First-principles data

L12 Al<sub>3</sub>Sc Σ5 (310)[001] STGB containing Ni substituted for Sc, solute coverage of 0.95 nm⁻² by RPBE (remark: not checked against measurements) -> segregation energy from the same sort of site in bulk Al3Sc (negative if bound) (most stable site) -0.94 eV
polar orthorhombic ZrO<sub>2</sub> (space group Pca2_1) with 9.38% of the cations replaced by Y and 9.38% by V, cell relaxed to zero stress, single Zr<sub>26</sub>Y<sub>3</sub>V<sub>3</sub>O<sub>64</sub> SQS, all units switched together through Pbcm, oxygen penetrating the cation planes by HSE06 on r²SCAN+rVV10 geometries (remark: not checked against measurements; the polar phase is strongly distorted) -> switching barrier 140.5 meV per formula unit
one Re atom on free-standing monolayer 1H-NbS2 with one S vacancy in the upper face by rev-vdW-DF2 (remark: not checked against measurements; a trap on the path costs more to leave; from below, a trap on the path costs more to leave) -> barrier to pass through the sheet from where it lands (from above) 1.43 eV, barrier to pass through the sheet from where it lands (from below) 0.99 eV
gaseous ZnH(hmds), name: (bis(trimethylsilyl)amido)hydridozinc by binary-encounter-Bethe (BEB) theory on G0W0 levels//ωB97X-D3(BJ) (remark: not checked against measurements) -> electron-impact ionization rate coefficient (Maxwellian electrons, kT = 2 eV) 7.3e-16 m³/s, electron-impact ionization rate coefficient (Maxwellian electrons, kT = 3 eV) 6.2e-15 m³/s, electron-impact ionization rate coefficient (Maxwellian electrons, kT = 5 eV) 4.2e-14 m³/s, electron-impact ionization rate coefficient (Maxwellian electrons, kT = 10 eV) 2.2e-13 m³/s
diamond(100)-(2×1), with one H on each dimer atom, etch step (*C)2(*CH)CH + CF3(g) → (*C)2(*CH)C• + CHF3(g) (CF3• taking H), 1.01 nm² cell by r²SCAN+rVV10 (remark: charges from the smooth valence density) -> Bader charge of the reacting H atom at the transition state 0.16 e
aqueous-phase [Ti(C<sub>2</sub>H<sub>5</sub>NO<sub>2</sub>)(OH)(H<sub>2</sub>O)<sub>4</sub>]2+, octahedral, doublet, ligand bound by 1 carboxyl O, protonated at amine N; ligand, in any protonation state: glycinate by ωB97M-V/SMD//B3LYP-D4 with no outer waters -> intrinsic atomic orbital charge on Ti 1.39 e, intrinsic atomic orbital charge on the glycinate ligand 0.36 e, intrinsic atomic orbital charge on the hydroxide ligand -0.38 e, mean intrinsic atomic orbital charge per water ligand 0.16 e, intrinsic atomic orbital charge on the most positive H 0.441 e, spin population on Ti 1.00
decomposition of adsorbed Al(N(CH<sub>3</sub>)<sub>2</sub>)2 to Al(N(CH<sub>3</sub>)<sub>2</sub>)* + N(CH<sub>3</sub>)<sub>2</sub>* on the Al-terminated NiAl(100) slab by r²SCAN+rVV10//rev-vdW-DF2 (remark: the same calculation in rev-vdW-DF2 missed its lab check) -> activation barrier from the adsorbed reactant 0.98 eV
single Pt-for-Ti substitution 1.1 Å under the mixed Si–Ti termination of Ti<sub>5</sub>Si<sub>3</sub>(0001) by r²SCAN+rVV10 on rescaled rev-vdW-DF2 geometries (remark: the same calculation in rev-vdW-DF2 missed its lab check on pure metals; the slab may have a lower magnetic state) -> substitution energy (Pt taken from solid Pt, Ti returned to solid Ti) 0.07 eV, segregation energy (from the like site 3.8 Å deep, negative if this site is favored) -0.06 eV
bare Co(0001), ordered monolayer of the phosphonic acid C11H26NO3P (R-PO(OH)2 → RPO3H* + ½ H2, R = 11-aminoundecyl), 3.81 molecules per nm², 1 per cell by optB88-vdW on rev-vdW-DF2 geometries (remark: not checked against measurements; uncertain by about 0.2 μB) -> change in the ferromagnetic slab's spin moment on coating 0.1 μB per molecule
TiSi2 (space group Fddd), randomly placed Ni atoms on Ti sites, 2.9 per 100 lattice sites, or 9% of the Ti sites by r²SCAN on PBEsol geometries -> density of states at the Fermi level 0.33 states/(eV atom)
hydroxylated (101) face of α-cristobalite SiO<sub>2</sub> with 4.9 OH nm⁻² present as single silanols, band of the Si-O stretch of OH bonded to Si (the higher in wavenumber of 2 such; one mode per cell) at the reacting site after the step O-SiH3* + H2O → O-SiH2(OH)* + H2 (earlier: SiH3(NiPr2) binds at O-H and loses NiPr2 as HNiPr2), 1.6 nm² supercell by rev-vdW-DF2 (remark: not checked against measurements; the product may have lower forms) -> infrared intensity (per cell, field normal to the surface) 110 km/mol
scission of the In-O linkage in In(OH)<sub>2</sub>(H<sub>2</sub>O)-OZn(OH)(H<sub>2</sub>O)<sub>2</sub>, a cluster model for an oxide containing In, Ga, Zn or Sn such as IGZO or ITO, by the HF<sub>2</sub>⁻ anion in water, plus 3 explicit H2O, etchant conc. 1 M, route beginning with attachment of the incoming group to the metal by ωB97M-V/C-PCM//B3LYP-D4 (remark: this method missed its lab check; the metal has fewer neighbors than in many solids, so may react far more easily than its film; the metal may hold too few waters; ωB97M-V's barriers on metals are below measured ones; forms with a further bridge, which can be much lower, were left out) -> log10 of the Eyring rate per bond in s⁻¹ (25 °C, 1 mol/L of etchant) 6.1
non-crystalline In-Ga oxide of metal composition In:Ga = 1:1, Ga atom (bonded to 4 O; to 5 O without the defect; 2.18 Å from the defect) at an O vacancy (charge +2; the missing O was bonded to 3 In and 1 Ga; nearest metals In at 2.1 Å, Ga at 2.2 Å, In at 2.3 Å, In at 2.6 Å and Ga at 3.4 Å) by r2SCAN (remark: such values missed their lab check; a learned potential made the glass) -> quadrupole coupling C_Q of ⁷¹Ga 19.2 MHz, field-gradient asymmetry η 0.76
β-Si<sub>3</sub>N<sub>4</sub>, Tc substituting for Si, charge 0, spin 1/2, about Cs symmetry, nucleus: Si with 4 N at 1.71 to 1.75 Å, 3.27 Å from the atom with the most spin, mean of 2 alike by DD-PBE0 on HSE06 geometries -> net spin on the atom (in its Voronoi cell) 0.006 electrons
gallium interstitial near the heterointerface of an amorphous Al<sub>2</sub>O<sub>3</sub> film on amorphous InGaZn<sub>4</sub>O<sub>7</sub>, within amorphous Al<sub>2</sub>O<sub>3</sub>, 4.6 Å off interface 2, attached to 4 O in charge state q = +3, to 1 O in charge state q = +1 by TASK (remark: one site in one model; includes a wider rearrangement of the stack; the defect moves or rebonds away from this site; not converged with the cell's size; its depth differs with its charge; the same calculation in HSE06 missed its lab check) -> effective correlation energy U (charge +2) -2.11 eV
4H-SiC (space group P6<sub>3</sub>mc), complex of F substituting for C and vanadium substituting for Si, 4H polytype, charge -1, Cs symmetry, atom: the defect's F, with 1 Si and 1 V as neighbours by r2SCAN -> bond angle Si-F-V 140 degrees
am-HfO<sub>2</sub> with a surface OH concentration of 6.7 per nm², C atom (in CHF2; bonded to H and 2 F, and to O of the surface) of reacted CF2 (turned into CHF2 (with H from the slab, on Hf and O)), adsorption density 0.84 nm⁻² by HSE06 ΔSCF on r²SCAN+rVV10 geometries (remark: not checked against measurements; one small patch, and a learned potential made the glass; other products may be lower) -> core-level C 1s binding-energy shift (relative to C bonded to 2 F in gaseous CF2) -3.25 eV
gas-phase ion-pair formation e⁻ + W(O)Et4 → W(O)Et3⁺ + C2H5⁻ + e⁻ by PBE0-D3(BJ)//ωB97X-D3(BJ) (remark: not checked against measurements) -> thermochemical threshold energy at 0 K 8.24 eV
theta-Al2O3 (space group C2/m), Mg on Al's site next to Si on Al's site, charge -1, spin 1/2, on the Al site with 4 O at a mean 1.77 Å and the Al site with 6 O at a mean 1.93 Å, about C1 symmetry, nucleus: Al with 6 O at 1.86 to 2.00 Å, 3.27 Å from the atom with the most spin by PBEsol on HSE06 geometries (remark: this charge is never the stable one) -> quadrupole coupling eQVzz/h of ²⁷Al 2.83 MHz, net spin on the atom (in its Voronoi cell) 0.012 electrons
the reactant complex of the gas-phase abstraction Hf(CH3O)4 + CH3 → Hf(CH3O)3(HCHO) + CH4, doublet by ωB97M-V//ωB97X-D3(BJ) (remark: not checked against measurements) -> enthalpy at 298 K relative to the separated reactants -8.4 kJ/mol
BBr<sub>3</sub> + Al(CH<sub>3</sub>)<sub>2</sub>Cl → BBr<sub>2</sub>Cl + Al(CH<sub>3</sub>)<sub>2</sub>Br (gas-phase ligand exchange) by ωB97M-V//ωB97X-D3(BJ) -> Eckart tunneling factor at the highest transition state (100 °C) 1, Eckart tunneling factor at the highest transition state (200 °C) 1, Eckart tunneling factor at the highest transition state (300 °C) 1, Eckart tunneling factor at the highest transition state (400 °C) 1
hafnium zirconium oxide (HfZrO<sub>4</sub>) (space group Pc), complex of Si substituting for Hf and Si substituting for Hf, polar orthorhombic phase, Hf and Zr in alternate (001) planes, charge -1, spin 1/2, about C1 symmetry, nucleus: Zr with 8 O at 2.15 to 2.62 Å, with the most spin by DD-PBE0 on HSE06 geometries (remark: hardly checked against measurements for such a metal; this charge is never the stable one; much of the isotropic part may be the PAW potential's error; the isotropic part is numerically unsure by about 3 MHz; the orbital term is left out, and may be large; the isotropic part lacks core polarization) -> isotropic ⁹¹Zr hyperfine coupling a 122 MHz
Ir (space group Fm-3m), cleavage through a sheet of Nb on Ir sites in the (111) plane, 3.91 Nb per nm² or 1 per 4 primitive cells of the plane, neutral cell, cut between atomic planes 2.22 Å apart by RPBE on rescaled r²SCAN geometries (remark: the same calculation in r2SCAN missed its lab check) -> change in the relaxed work of separation per Nb atom (its segregation energy from the crystal to the new surface, negative if it embrittles) 0.30 eV, relative change in the relaxed work of separation (from the pure crystal's) 4.5 %
Si-site Zn near the a-SiO<sub>2</sub>/a-InGaZnO<sub>4</sub> interface, 4-coordinated site (all O) in amorphous SiO<sub>2</sub>, 5.3 Å away from interface 1 by HSE06 (remark: one site in one model) -> net spin moment (charge state -2) 0.00 μB, length of the Zn atom's shortest bond, to O (charge state -2) 1.881 Å, intrinsic atomic orbital (IAO) charge of the Zn atom (charge state -2) 1.54 e
Si–O bond-breaking reaction between H<sub>3</sub>PO<sub>4</sub> and Si(OH)F<sub>2</sub>-OH with participation of H<sub>3</sub>O⁺ under aqueous conditions, 3 additional explicit water molecules, 1 M preassociated etchant, associative pathway by r²SCAN-D4/SMD//B3LYP-D4 (remark: this method missed its lab check) -> Gibbs energy of the product complex relative to the separated reactants (25 °C) 24.9 kJ/mol
cubic ruthenium silicide (RuSi) (space group Pm-3m), Sb<sub>i</sub> diffusion by r2SCAN (remark: not checked against measurements) -> migration barrier (in all three dimensions) 2.54 eV, solution energy at the highest saddle (against bulk Sb) 11.90 eV
AlP (F-43m) with Ge on 1.56% of the Al sites (3.8×10²⁰ cm⁻³), periodic array of neutral dopants, at the undoped r2SCAN lattice, no spin-orbit coupling by r2SCAN (remark: not checked against measurements; its carriers are neither clearly free nor bound) -> shift of the valence band edge on doping (aligned at the host's cores) -0.012 eV, spectral weight kept by the valence band edge 99 %, share of the valence band edge on Ge 0.2 %, shift of the conduction band edge on doping (aligned at the host's cores) -0.021 eV, spectral weight kept by the conduction band edge 99 %, share of the conduction band edge on Ge 2.2 %
zinc blende GaP (space group F-43m), Tc substituting for Ga, lowest formation energy configuration for each q by r2SCAN (remark: not checked against measurements) -> isotropic principal value of the elastic dipole (positive if it expands the crystal) (charge 0) -1.3 eV
gas-phase oxidative addition Ru(chd)(CO)2 + H2S → RuH(chd)(SH)(CO)2, chd: 1,3-cyclohexadiene by ωB97M-V//ωB97X-D3(BJ) -> Eckart tunneling factor at the highest transition state (100 °C) 1, Eckart tunneling factor at the highest transition state (200 °C) 1, Eckart tunneling factor at the highest transition state (300 °C) 1, Eckart tunneling factor at the highest transition state (400 °C) 1
GaP (F-43m) with 6.25% of the P atoms replaced by Te (1.5×10²¹ cm⁻³), periodically doped with neutral impurities, r2SCAN cell parameters from before doping, excluding SOC by LAK on r²SCAN geometries (remark: not checked against measurements; the sampled k-points may miss some valleys) -> Fermi level above the conduction band edge 0.361 eV
dissociation of adsorbed cyclo[C(CH<sub>2</sub>CH<sub>3</sub>)(SiI<sub>3</sub>)CHCHCHCH] into cyclo[C(CH<sub>2</sub>CH<sub>3</sub>)(SiI<sub>2</sub>)CHCHCHCH]* and I* on Co/Si-terminated CoSi<sub>2</sub>(110) by harmonic transition-state theory on rev-vdW-DF2 (remark: this method missed its lab check on barriers; further bonds break past the saddle) -> log10 of the forward rate constant in s⁻¹ (200 °C) 10.7, log10 of the forward rate constant in s⁻¹ (300 °C) 11.1, log10 of the forward rate constant in s⁻¹ (400 °C) 11.4, log10 of the backward rate constant in s⁻¹ (300 °C, per site at unit coverages) -4.4, log10 of the reaction probability per collision from the gas (300 °C) 0.0
Al-substituted polar orthorhombic HfO<sub>2</sub> with Al on 12.5% of cation sites and 3.12% of the O sites vacant to compensate it, in-plane lattice fixed to the polar phase's (111) plane at -2% biaxial strain, most stable orientation of this phase, one Hf<sub>28</sub>Al<sub>4</sub>O<sub>62</sub> special quasirandom structure by LDA (remark: not checked against measurements) -> shortest edge of the pseudocubic cell 4.898 Å, middle edge of the pseudocubic cell 4.936 Å, longest edge of the pseudocubic cell 5.133 Å